Computed values

Ru(0001)-p(2×2)-O (θ = 1/4, hcp sites), surface Ru atom (bonded to O and 9 Ru, and to 2 C of the adsorbate; 0.9 Å below the adsorbate-free surface's top heavy atom) beside the adsorbed product of the step Ru(dmbd)(CO)3 → C9H9O3Ru* + H* (Ru(dmbd)(CO)3 dissociates at a C-H bond of one of the diene's methyls; dmbd = 2,3-dimethylbutadiene), coverage 0.99 per nm² | r2SCAN+rVV10 (remark: the product may have lower forms) | r(Ru-O) 2.04 Å | smallest bonded Ru–Ru distance 2.64 Å | maximum Ru–Ru bond length 2.83 Å | d_min(Ru_surf–C_ads) 2.22 Å | length of the longest ruthenium–carbon bond to the adsorbed species 2.24 Å